Calculated properties

With r2SCAN+rVV10, we obtain for ZrCp(NMe2)3 adsorbed on a free monolayer of WSe2 (adsorbed as the whole molecule, 0.66 per square nanometre) a shortest nonbonded H···Se distance between adsorbate H and surface Se of 2.91 Å, a maximum change in Zr–C bond length upon adsorption of -0.053 Å and a maximum change in Zr–N bond length upon adsorption of 0.024 Å.